Simulation summary

r2SCAN+rVV10 predicts that the band of the Si-O stretch of OH bonded to Hf and Si (mixed with the torsion of OH bonded to Si; 2 modes per cell) at the reacting site before the step Hf-O-H* + Ti(OMe)4 → Hf-O-Ti(OMe)3* + MeOH (earlier: HfCl4 binds at O-H and loses Cl as HCl, then H2O replaces the grafted group's Cl with OH, releasing HCl (three times)) on (101) surface of α-cristobalite SiO₂ with 4.9 Q³ silanols/nm² (1.6 nm² cell) has a mean length of the stretching bonds of 1.668 Å, a Cartesian force constant between the bond's two atoms (along the bond) of 19.9 eV/Å² and a share of the named motion in the band of 48 %.

r2SCAN+rVV10 gives the band of the C-C stretch of CH bonded to two C and Ir (mixed with the bend of CH bonded to two C and Ir; the higher in wavenumber of 2 such; one mode per cell) at the reacting site before the step C5H5* + H* → CpH (earlier: CpH dissociates at a bond to H) on clean Ir(111) surface (1.0 nm² cell) a mean length of the stretching bonds of 1.456 Å, a Cartesian force constant between the bond's two atoms (along the bond) of 24.0 eV/Å² and a share of the named motion in the band of 55 %.